First-principles data

Calculations on the (110) surface plane of chalcopyrite cadmium tin arsenide (CdSnAs2 termination above CdSnAs2) with r2SCAN+rVV10 yield an outer atoms move out from slab middle (Cd) of -0.49 Å and an outer atoms move out from slab middle (Sn) of -0.49 Å.